According to r²SCAN+rVV10, the band of the Ga-O stretch of O bonded to Ga and W (one mode per cell) at the reacting site after the step O-H* + WF6 → O-WF5* + HF on a-InGaZnO4 surface at a coverage of 6.9 OH/nm² (simulation cell of 1.2 nm²) (remark: one small patch, and a learned potential made the glass; the product may have lower forms; less sure, as it couples to atoms that were held) has a weight of the assigned motion in the band of 62 %.
According to r²SCAN+rVV10, NH2 on GaN(10-10) with OH on all top Ga sites and H on all top N sites, one per site (intact molecule, surface coverage 1.01 nm^-2) (remark: not checked against measurements) has a binding energy to the surface (negative if bound) of -0.48 eV.
At the DFT-r2SCAN level, an In atom (bonded to 6 O; 3.82 Å from the defect) at an O vacancy with one H 2.8 Å away (charge -1; as H on metal; the missing O was bonded to 3 Ga; the metals nearest to the vacant site are Ga at 1.5 Å, Ga at 1.7 Å, Ga at 2.2 Å, Ga at 3.2 Å and Ga at 3.3 Å) in indium gallium oxide (amorphous, 1 In per 5 Ga) (remark: such values missed their lab check, which had only other elements; a learned potential made the glass; metals trap two of the electrons, and in HSE06 such forms are almost never as stable as charge +1) shows a ¹¹⁵In C_Q of 113 MHz and an EFG asymmetry parameter η of 0.31.
At the r²SCAN on r²SCAN+rVV10 geometries level, a surface O atom (bonded to H and 2 Ti; 1.3 Å below the adsorbate-free surface's top heavy atom) beside intact adsorbed SiHCl3 on hydroxylated anatase TiO2(001) at a terminal OH coverage of 4.7 nm⁻² (adsorbed at an areal density of 0.78/nm²) (remark: the real surface's full reconstruction is left out) shows a ground-state Bader charge of O of -1.29 e and a Q_Bader of O (final state, incl. core-hole charge) of -0.89 e.
According to DFT-r2SCAN, an extra C atom in amorphous Ta2N (in one cell, at the most stable site, with nearby atoms Ta 2.15, Ta 2.16, Ta 2.18, Ta 2.22, Ta 2.25, Ta 2.30 Å away) (remark: a most stable site has a host atom moved to another place, and a lower one may have been missed; a learned potential made the glass) has a C Bader charge of -1.97 e, an estimated carbon partial volume v_C of 6.3 Å3 and a Δr_max over all host atoms (found for N) of 2.94 angstrom.
At the ωB97M-V/SMD//B3LYP-D4 level, the wet-etch step in which aqueous OH⁻ breaks the Cd-Te bond of the CdTe cluster model Cd(OH)(H2O)2-TeH (3 additional explicit water molecules, 1 M etchant, hydrolysis) (remark: this method missed its lab check; a structure keeps a stray imaginary mode; includes the metal's uptake of water; the metal may hold too few waters) shows a ΔE_elec of the reactant complex vs. separated reactants of -111.9 kJ/mol, an electronic activation energy ΔE‡ for breaking the Cd–Te bond, referenced to infinitely separated reactants of -45.4 kJ/mol and an Eel(product complex) − Eel(separated reactants) of -49.1 kJ/mol.
At the DFT-HSE06 level, the point defect Bi(Ge) in cristobalite-like germanium diselenide in I-42d (remark: a charge may not be stable; this method missed its lab check on levels) shows an emission FWHM at 300 K for electron capture in charge state 0 of 0.39 eV.
According to harmonic transition-state theory on optB88-vdW//rev-vdW-DF2, the surface reaction CH3CH2I_ads → CH2CH2I_ads + H_ads on Ru(0001) with 4.9 × 10¹⁴ cm⁻² of preadsorbed C2H5 (A = 1.02 nm²) (remark: the same calculation in rev-vdW-DF2 missed its lab check on clean surfaces' barriers; the layer has a lower arrangement that the search missed; the barrier may be too high, as the path starts above the reactants' lowest state; the search may have missed a lower arrangement of the layer) has a log10 of the forward rate constant in s⁻¹ at 200 °C of 1.5, a log10 of the forward rate constant in s⁻¹ at 300 °C of 3.3 and a log10 of the forward rate constant in s⁻¹ at 400 °C of 4.6.
According to r²SCAN+rVV10//rev-vdW-DF2, the reaction Rh(CH2CHCHCH2)* + O* → Rh(CH2CHCHCH)* + OH* on Rh(100) (remark: this method puts whole depositions too far uphill) has a reaction energy for separately adsorbed reactants and products of -0.12 eV.
According to r²SCAN on r²SCAN+rVV10 geometries, an N atom (bonded to 2 C and Zr, and to Cu of the surface; one of 2 alike) of intact adsorbed Zr(NMe2)4 on uncovered (111) face of copper (adsorbed at an areal density of 0.67/nm²) has a ground-state Bader charge of N of -1.25 e, a Q_Bader of N (final state, incl. core-hole charge) of -1.20 e and a gain in QTAIM electron population of the adsorbate due to the core hole (exaggerates the charge transfer) of 0.50.
At the r²SCAN+rVV10 level, an O atom (bonded to C) of intact adsorbed CO2 on p(2×2) asymmetric-dimer phase of clean Si0.5Ge0.5(100) (adsorbed at an areal density of 0.82/nm²) (remark: one random arrangement of the alloy) shows a d_O-C of 1.18 angstrom and a height along the surface normal, measured from the adsorbate-free slab's topmost heavy atom of 2.5 angstrom.
According to DFT-r2SCAN, neodymium-doped wurtzite GaN (33.3% of cation sites) (stress-free, Ga32Nd16N48 SQS supercell, one configuration) (remark: not checked against measurements) has a longitudinal sound velocity v33^D of 5.98 km s⁻¹.